Formula & Symmetry & Functional & Result \\
\hline
rhodonite (MnSiO3) & P-1 & r²SCAN+U & shear modulus 45 GPa; tensile modulus 118 GPa \\
Hf₃In₈Sc₉CsSe₂₄ & R-3m & r²SCAN+rVV10 & shear modulus 17 GPa; tensile modulus 42 GPa \\
SnGe3(SeO3)8 & P-1 & r²SCAN+rVV10 & shear modulus 26 GPa; tensile modulus 65 GPa \\
Ba₃NTe & Pm-3m & r2SCAN meta-GGA & shear modulus 22 GPa; tensile modulus 56 GPa \\
GeSi2O6 & C2/c & r2SCAN meta-GGA & shear modulus 25 GPa; tensile modulus 57 GPa \\
Rb2LiAlF6 & Fm-3m & r2SCAN meta-GGA & shear modulus 18.1 GPa; tensile modulus 48.6 GPa \\
Cs2Cd3S4 & Ccce & r²SCAN+rVV10 & shear modulus 14 GPa; tensile modulus 35 GPa \\
Hf₃AsN₃ & C2/m & r2SCAN meta-GGA & shear modulus 86 GPa; tensile modulus 219 GPa \\
AlMn & P-1 & r2SCAN meta-GGA & shear modulus 77 GPa; tensile modulus 182 GPa \\
Li₃BN₂ & P2₁/c & r2SCAN meta-GGA & shear modulus 37 GPa; tensile modulus 94 GPa \\
ZrSnO4 & P2/c & r2SCAN meta-GGA & shear modulus 79 GPa \\
IrHg₃Br₉ & P-3 & r²SCAN+rVV10 & shear modulus 7 GPa; tensile modulus 19 GPa \\